DFT results

When Ga4Sb3As (I-42m) is calculated with HSE06 hybrid DFT, the theoretical energy gap is 0.88 eV. As measured, GaAs0.25Sb0.75 (alloy, F-43m) has a band gap of 0.68 eV (polycrystal, 300 K, optical).
When monoclinic mercury tin selenide HgSn4Se4 (C2/m) is calculated with HSE06 hybrid DFT, the theoretical energy gap is 1.01 eV.